First-principles data

rigid-ion Morse (force field) predicts that the manganese zirconium oxide MnZrO3 in R3c (ε_biax = +0.75% in the (0001) plane) has an energy relative to the unstrained cell of 1.130 meV/atom and a mean in-plane stress, positive in tension of 1.952 GPa. PET-OMAD-S (machine-learned potential) predicts that Y2WMoSi2C in Cm (-1% uniaxial strain along [001]) has an energy relative to the unstrained cell of 0.616 meV/atom and a uniaxial stress, positive in tension of -1.161 GPa. r2SCAN-L gives PtSnS3Te in P3m1 a density of states within about 0.2 eV of the Fermi level of 0.243 states/eV per atom. HSE12s gives MgGeTeO6 in P312 a calculated smallest direct gap of 5.365 eV. r²SCAN gives the La-Pd-Zn compound LaPd2Zn2 in I4/mmm a density of 8.247 g/cm³, a mean distance to the nearest neighbour of 2.688 Å, a lattice constant a of 4.120 Å, a lattice constant c of 11.45 Å and a mean distance from the Pd site to its 5 nearest neighbours of 2.585 Å. HSE06 gives the Ni-Mg compound Ni8Mg in I4/mmm a calculated band gap of 0.00 eV. DD-r2SCANH+SOC predicts that CTe2 in Pbcn has a calculated smallest direct gap of 1.949 eV. LDA predicts that the cadmium selenide CdSe in I-43m (lattice parameters set to HgSe values) has a calculated smallest direct gap of 0.858 eV. In the lab, unstrained CdSe (P63mc) shows a band gap of 1.7 eV (bulk). HSE06+D3 gives C4H10NO5Re in Pca2_1 (at 0.5 GPa) a calculated smallest direct gap of 5.281 eV. GGA-PBEsol gives HfAu5Zn4 in P4/mmm a formation energy of -0.30 eV/atom. GGA-PBEsol gives the calcium tin niobium oxide Ca3SnNb2O9 in P-3m1 a formation energy of -2.56 eV/atom. HSE06 predicts that ordered CuIn0.5Al0.5S0.5Se1.5 in P1 has a volume of 22.4 Å³/atom.